First-principles data

When an N atom (bonded to 2 C and Ta; N-C 1.45 to 1.46 Å, N-Ta 1.98 Å) of intact adsorbed Ta(NMe2)5 on Si(100)-(2×1), with one OH and one H on each dimer, and every OH on the same side of the row (coverage 0.85 per nm²) is calculated with r2SCAN ΔSCF on r2SCAN+rVV10 geometries (remark: not checked against measurements; the surface is metastable, as it has a lower form), the N 1s BE shift, ref. N bonded to 2 C and Ta in gaseous Ta(NMe2)5, averaged over 5 such atoms is -0.22 eV, the initial-state effect on the N 1s CLBE shift, referenced to N bonded to 2 C and Ta in Ta(NMe2)5 vapor, mean over 5 such atoms is 0.78 eV and the final-state effect in the N 1s core-level binding energy shift with respect to N coordinated to 2 C and Ta in gas-phase PDMAT, averaged over 5 such atoms is -1.00 eV.

When an N atom (in a molecule with no bond to the surface; bonded to 2 C and Ta; N-C 1.44 to 1.45 Å, N-Ta 2.04 Å; one of 4 alike) of intact adsorbed Ta(NMe2)5 on NiAl(110) (clean surface) (θ = 1.08 nm⁻²) is calculated with PBEsol ΔSCF on r2SCAN+rVV10 geometries (remark: not checked against measurements; the hole is probably overscreened in this small cell), the core-level N 1s binding-energy shift (relative to N bonded to 2 C and Ta in gaseous Ta(NMe2)5, a mean over 4 such atoms, after adding the adsorbate-free surface's work function) is -0.39 eV.

When an N atom (in C16H41N4Nb; bonded to H, 2 C and Nb; donating an H bond to O; N-C 1.48 to 1.50 Å, N-Nb 2.29 Å) of reacted Nb(NtBu)(NEt2)3 (turned into C16H41N4Nb (with H2 from the slab, on O)) on OH-terminated α-cristobalite SiO2(101) bearing 4.9 single Si–OH groups per square nanometer (θ = 0.61 nm⁻²) is calculated with HSE06 ΔSCF on r2SCAN+rVV10 geometries (remark: not checked against measurements; other products may be lower), the core-level N 1s binding-energy shift (relative to N bonded to 2 C and Nb in gaseous Nb(NtBu)(NEt2)3, a mean over 3 such atoms) is 2.17 eV.

When Sc_Al-Si_Al in wurtzite aluminum nitride (charge -1, atom: N with 1 Si at 1.78 Å, 2 Al at 1.84 to 1.85 Å and 1 Sc at 2.14 Å, 1.8 Å from the defect) is calculated with HSE06 ΔSCF on r2SCAN geometries (remark: such values missed their lab check), the N 1s core-level binding energy shift from the defect-free crystal is -0.92 eV.

When an N atom (bonded to 3 Ga at 1.81 to 1.88 Å; 3.0 Å from the defect's centre; 1.0 Å into the GaN from the interface at the N face (000-1) of GaN) at an N vacancy (charge +1; 3.3 Å into the GaN from the interface at the N face (000-1) of GaN) in a stack of Si3N4/GaN (polar faces) is calculated with PBEsol ΔSCF on HSE06 geometries (remark: atoms' shifts narrowly missed their lab check; one small model of the interface), the N 1s core-level shift relative to the same atom in the defect-free structure is 0.67 eV, the N 1s initial-state shift referenced to the same atom without the defect is 0.81 eV and the N 1s ΔBE, final-state part (with defect minus without, same atom) is -0.14 eV.

When an N atom (bonded to 2 C and Hf, and to Ga of the surface) of intact adsorbed HfCp(NMe2)3 on amorphous InGaZnO4 surface with OH at an areal density of 6.9 nm⁻² (θ = 0.86 nm⁻²) is calculated with HSE06 ΔSCF on r2SCAN+rVV10 geometries (remark: not checked against measurements; one small patch, and a learned potential made the glass; the surface is metastable, as it has a lower form), the N 1s CLS referenced to N bonded to 2 C and Hf in free CpHf(NMe2)3, average of 3 like atoms is 0.50 eV.

We ran LAK ΔSCF on r2SCAN geometries on an N atom (bonded to 5 Ti at 2.04 to 2.11 Å; 2.1 Å from the defect's centre; 2.2 Å into the electrode from the electrode's outer plane) at a Ti vacancy (in the electrode's outer plane) in a stack of amorphous SiO2 between TiN(001) electrodes with 1.7 more O per nm² (remark: atoms' shifts narrowly missed their lab check; one small model of the interface) and found that its N 1s core-level shift relative to the same atom in the defect-free structure is -0.75 eV.

We ran r2SCAN ΔSCF on r2SCAN+rVV10 geometries on an N atom (in C4H13N2Si; bonded to 2 C and Si, and to Zr of the surface) of the adsorbed product of the step O-H* + SiH(NMe2)3 → O-SiH(NMe2)2* + HNMe2 on OH-terminated m-ZrO2(-111) (4.5 bridging OH nm⁻²) (θ = 0.75 nm⁻²) (remark: not checked against measurements; the product may have lower forms) and found that its N 1s BE shift relative to N coordinated to 2 C and one Si in tris(dimethylamino)silane (TDMAS) vapor is 0.03 eV, its initial-state shift ΔE_init(N 1s) relative to N bonded to 2 C and Si in a free SiH(NMe2)3 molecule is 1.35 eV and its ΔBE_FS(N 1s) vs. N bonded to 2 C and Si in gas-phase HSi(NMe2)3 is -1.32 eV.

When an N atom (bonded to 2 Si at 1.72 to 1.77 Å and 1 Ga at 1.96 Å; 0.0 Å from the defect's centre; 1.3 Å into the amorphous Si3N4 from the interface at the metal face (0001) of Al0.25Ga0.75N) at an N dangling bond (backed by two Si and one Ga) (charge -1; 1.3 Å into the amorphous Si3N4 from the interface at the metal face (0001) of Al0.25Ga0.75N) in a stack of Si3N4/Al0.25Ga0.75N (polar faces) is calculated with PBEsol ΔSCF on HSE06 geometries (remark: atoms' shifts narrowly missed their lab check; one small model of the interface; includes this model's interface dipole), the N 1s BE shift (reference: mean line position inside defect-free Al0.25Ga0.75N) is -0.68 eV, the ΔE_init(N 1s) relative to the mean binding energy inside defect-free Al0.25Ga0.75N is -0.97 eV and the screening contribution to the N 1s core-level shift, referenced to the average inside the Al0.25Ga0.75N without the defect is 0.29 eV.

We ran r2SCAN ΔSCF on r2SCAN+rVV10 geometries on an N atom (in C10H29N5Ta; bonded to 2 C and Ta, and to Si of the surface; N-C 1.48 to 1.49 Å, N-Ta 2.58 Å, N-surface Si 1.80 Å) of reacted Ta(NMe2)5 (split into C8H23N4Ta (on N and Si), H (on N) and C2H6N (on Si)) on adsorbate-free β-Si3N4(0001) (θ = 0.67 nm⁻²) (remark: not checked against measurements; the surface is metastable, as it has a lower form; other products may be lower) and found that its N 1s BE shift, ref. N bonded to 2 C and Ta in gaseous Ta(NMe2)5, averaged over 5 such atoms is 1.99 eV, its initial-state effect on the N 1s CLBE shift, referenced to N bonded to 2 C and Ta in Ta(NMe2)5 vapor, mean over 5 such atoms is 2.86 eV and its final-state effect in the N 1s core-level binding energy shift with respect to N coordinated to 2 C and Ta in gas-phase PDMAT, averaged over 5 such atoms is -0.87 eV.

We ran r2SCAN ΔSCF on r2SCAN+rVV10 geometries on an N atom (bonded to 2 H and N, and to Hf of the surface; donating an H bond to F; one of 2 alike) of intact adsorbed N2H4 on fluorinated monoclinic HfO2(001) surface with 7.6 bridging F atoms per nm² (θ = 0.95 nm⁻²) (remark: not checked against measurements; one of several forms of this termination; the surface is metastable, as it has a lower form) and found that its N 1s core-level shift with respect to N bound to 2 H and another N in gaseous N2H4 is 1.16 eV, its N 1s chemical shift in the initial-state approximation, referenced to nitrogen bonded to 2 H and one N in the free N2H4 molecule is 2.96 eV and its N 1s BE shift due to final-state effects (ref. N bound to 2 H and N in N2H4 vapour) is -1.80 eV.

We ran HSE06 ΔSCF on an N atom (bonded to 4 Si at 1.84 to 2.01 Å; 4.4 Å from the defect's centre; 5.3 Å into the amorphous Si3N4 from the other interface) at an N vacancy (charge +1; 6.2 Å into the amorphous Si3N4 from the interface) in a stack of Si3N4 capped with SiO2 (remark: atoms' shifts narrowly missed their lab check; one small model of the interface) and found that its N 1s core-electron binding energy shift (ΔCEBE), zeroed at the interior average of the amorphous Si3N4 film without the defect is 1.99 eV.

When an N atom (bonded to 4 Ga at 1.96 to 2.00 Å; 2.9 Å from the defect's centre; 1.6 Å into the GaN from the interface at the Ga face (0001) of GaN) at an N vacancy (charge -1; 3.9 Å into the GaN from the interface at the Ga face (0001) of GaN) in a stack of SiO2/GaN (polar faces) is calculated with PBEsol ΔSCF on HSE06 geometries (remark: atoms' shifts narrowly missed their lab check; one small model of the interface), the N 1s BE shift (reference: mean line position inside defect-free GaN) is -0.57 eV, the ΔE_init(N 1s) relative to the mean binding energy inside defect-free GaN is -0.51 eV and the screening contribution to the N 1s core-level shift, referenced to the average inside the GaN without the defect is -0.06 eV.

When Sr_Ga in alpha-gallium nitride (charge -1, atom: N with 3 Ga at 1.88 Å and 1 Sr at 2.33 Å, 2.3 Å from the defect) is calculated with PBEsol ΔSCF on r2SCAN geometries (remark: such values missed their lab check), the N 1s core-level binding energy shift from the defect-free crystal is -1.39 eV.

We ran PBEsol ΔSCF on HSE06 geometries on an N atom (bonded to 3 Ga at 1.91 to 1.95 Å and 1 Al at 1.92 Å; 2.3 Å from the defect's centre; 6.1 Å into the Al0.25Ga0.75N from the interface at the Ga face (0001) of GaN) at interstitial H (charge -1; 4.8 Å into the Al0.25Ga0.75N from the interface at the Ga face (0001) of GaN) in a stack of Al0.25Ga0.75N coherently grown on (0001)-oriented GaN (remark: atoms' shifts narrowly missed their lab check; one small model of the interface; the alloy is an ordered stand-in; includes this model's interface dipole) and found that its N 1s BE shift (reference: mean line position inside defect-free GaN) is -0.60 eV, its ΔE_init(N 1s) relative to the mean binding energy inside defect-free GaN is -0.70 eV and its screening contribution to the N 1s core-level shift, referenced to the average inside the GaN without the defect is 0.10 eV.

When an N atom (bonded to 1 Ta at 1.90 Å and 2 Hf at 2.19 Å; 0.1 Å from the defect's centre; 1.9 Å into the amorphous HfO2 from the electrode's outer plane) at an O vacancy (2.0 Å into the amorphous HfO2 from the electrode's outer plane) in a stack of a-HfO2 between two TaN(001) contacts (4.8 extra O/nm²) is calculated with LAK ΔSCF on r2SCAN geometries (remark: atoms' shifts narrowly missed their lab check; one small model of the interface; the stack has a lower, rebuilt form; includes a wider rearrangement of the stack; atoms move off their sites), the N 1s core-level shift relative to the same atom in the defect-free structure is -1.41 eV.